Mg$_2$PdCuGe$_2$ (Ibam) was studied in r2SCAN, where its nearest-neighbour Cu–Ge distance equals 2.51 Å, its nearest-neighbour Pd–Ge distance equals 2.58 Å and its nearest-neighbour Mg–Ge distance equals 2.73 Å. C$_{16}$H$_{19}$NO$_2$ (C2) was studied in r²SCAN+rVV10, where its nearest-neighbour H–N distance equals 1.04 Å, its nearest-neighbour C–H distance equals 1.08 Å, its nearest-neighbour C–O distance equals 1.25 Å and its smallest carbon–carbon separation d$_{min}$ equals 1.39 Å. Hf$_3$RuZn$_2$ (P4/mmm) was studied in r2SCAN, where its nearest-neighbour Hf–Ru distance equals 2.80 Å and its nearest-neighbour Hf–Zn distance equals 2.83 Å. Na$_2$PaTaN$_4$ (P2/m) was studied in r2SCAN, where its nearest-neighbour Ta–N distance equals 2.09 Å, its nearest-neighbour Pa–N distance equals 2.27 Å and its nearest-neighbour Na–N distance equals 2.55 Å. Within r2SCAN, Ca$_5$Pt$_2$Ga (I4/mcm) is found to have a smallest platinum–platinum separation d$_{min}$ of 2.75 Å, a nearest-neighbour Ca–Pt distance of 2.96 Å and a nearest-neighbour Ca–Ga distance of 3.28 Å. H$_2$PoCl$_6$ (C2/c) was studied in r²SCAN+rVV10, where its nearest-neighbour H–Cl distance equals 1.29 Å and its nearest-neighbour Po–Cl distance equals 2.45 Å. Within r²SCAN+U, CaWSbO$_6$ (C2/c) is found to have a nearest-neighbour W–O distance of 1.94 Å, a nearest-neighbour Sb–O distance of 1.96 Å and a nearest-neighbour Ca–O distance of 2.39 Å. ScIrCuSi$_2$ (I-4m2) was studied in r2SCAN, where its smallest silicon–silicon separation d$_{min}$ equals 2.29 Å, its nearest-neighbour Cu–Si distance equals 2.37 Å, its nearest-neighbour Ir–Si distance equals 2.37 Å and its nearest-neighbour Sc–Si distance equals 2.98 Å. Within r2SCAN, Sr$_2$Au$_3$ (Cmcm) is found to have a smallest gold–gold separation d$_{min}$ of 2.72 Å and a nearest-neighbour Sr–Au distance of 3.17 Å. Within r²SCAN+rVV10, C$_{16}$H$_{12}$O$_2$ (P2$_1$) is found to have a nearest-neighbour C–H distance of 1.08 Å, a nearest-neighbour C–O distance of 1.21 Å and a smallest carbon–carbon separation d$_{min}$ of 1.39 Å. CuMoTeO$_6$ (P2$_1$2$_1$2) was studied in r²SCAN+U+rVV10, where its nearest-neighbour Mo–O distance equals 1.71 Å, its nearest-neighbour Te–O distance equals 1.89 Å and its nearest-neighbour Cu–O distance equals 1.94 Å. Within r2SCAN, Sr$_2$Zn$_3$Al$_4$Si (P-4m2) is found to have a nearest-neighbour Zn–Al distance of 2.57 Å, a nearest-neighbour Al–Si distance of 2.59 Å and a nearest-neighbour Sr–Al distance of 3.30 Å. Zr$_3$Ru$_2$Si$_4$ (C2/m) was studied in r2SCAN, where its nearest-neighbour Ru–Si distance equals 2.33 Å and its nearest-neighbour Zr–Si distance equals 2.71 Å. Within r2SCAN, Y$_6$GeP$_2$Se$_3$ (C2/m) is found to have a nearest-neighbour Y–P distance of 2.79 Å, a nearest-neighbour Y–Ge distance of 2.83 Å and a nearest-neighbour Y–Se distance of 2.93 Å. Within r2SCAN, Ta$_5$CrRu$_4$ (P4/mmm) is found to have a nearest-neighbour Ta–Cr distance of 2.64 Å and a nearest-neighbour Ta–Ru distance of 2.65 Å. Within r2SCAN, BaPbCu$_2$F$_8$ (I422) is found to have a nearest-neighbour Cu–F distance of 1.89 Å, a nearest-neighbour Pb–F distance of 2.55 Å and a nearest-neighbour Ba–F distance of 2.65 Å.